Simulation summary

ωB97M-V//r2SCAN+rVV10 with a CCSD(T) cluster correction predicts that the reaction O-SiH2(NHtBu)* + NH3 → O-SiH2(NH2)* + tBuNH2 (co-reactant's ligand exchange; following O-H* + SiH2(NHtBu)2 → O-SiH2(NHtBu)* + tBuNH2; the grafted Si is bonded to one O of the surface) on hydroxylated α-cristobalite SiO2(101) with 4.9 single silanols per nm² (1.63 nm² cell) (remark: r2SCAN+rVV10 missed its lab check on barriers; a higher saddle may lie on the way; a lower path may exist; the by-product is still bonded) has a barrier for the back reaction of the adsorbed products of 0.30 eV.